Computed values

Q: What does DFT (r2SCAN) give for Ca2SnGe (Amm2)?
A: The nearest neighbours (Sn–Ge) is 2.76 Å and the nearest neighbours (Ca–Ge) is 3.10 Å.